* Ge(100)-(2×1), with one F on each dimer atom, etch step (*Ge)2(*GeF)GeF + HCl(g) → (*Ge)2GeClF + *GeHF (HCl breaking the Ge-Ge dimer bond), 1.28 nm² cell: r2SCAN+rVV10 zero-point correction to the activation barrier (from the adsorbed state) -0.05 eV, zero-point correction to the transition-state energy (relative to the separated reactants) 0.00 eV, zero-point correction to the adsorption energy before reaction 0.05 eV, zero-point correction to the reaction energy (from the separated reactants to the product) 0.06 eV
* (101)-oriented alpha-cristobalite SiO2 with a silanol number of 4.9 OH/nm2 (all single silanols), reaction O-SiCl3* + N2H4 → O-SiCl2(NHNH2)* + HCl (co-reactant's ligand exchange; following O-H* + SiCl4 → O-SiCl3* + HCl; the grafted Si is bonded to one O of the surface), simulation box cross-sectional area: 1.63 nm2: r2SCAN+rVV10 zero-point correction to the activation barrier (from the adsorbed state) -0.21 eV, zero-point correction to the transition-state energy (relative to the separated reactants) -0.12 eV, zero-point correction to the adsorption energy before reaction 0.09 eV, zero-point correction to the reaction energy (from the separated reactants to the separated products) -0.09 eV
* β-Si3N4(0001) terminated with 6.0 NH2/nm² and 6.0 NH/nm², etch step (*N)SiF3 + HF(g) + HF(g) → *NH + HF(g) + SiF4(g) (HF breaking the last Si-N back bond, with a second HF as the proton's relay; once the site has reacted with 2 HF; the site also has a dative bond), periodic surface cell, 1.50 nm² in area: r2SCAN+rVV10 (remark: other bonds change too; the reference surface relaxed to a lower form; the saddle covers only a later part of the step) zero-point correction to the activation barrier (from the adsorbed state) -0.04 eV
* Si0.5Ge0.5(100)-(2×1), with one Cl on each dimer atom, etch step H(g) → H (on the site's own Ge), with the surface's Ge-Si and Ge-Cl parted, and Si-Cl formed (the first reaction of H• near the Ge-Si back bond of (*Si)GeCl3; once the site has reacted with 2 Cl2), at a site where one Ge atom starts bonded to Cl at 2.17, Cl at 2.17, Cl at 2.17, Si at 2.52 Å, 1.22 nm² cell: r2SCAN+rVV10 (remark: includes the strain of a crowded layer; one random arrangement of the alloy) zero-point correction to the activation barrier (from the adsorbed state) 0.02 eV, zero-point correction to the transition-state energy (relative to the separated reactants) 0.05 eV, zero-point correction to the adsorption energy before reaction 0.03 eV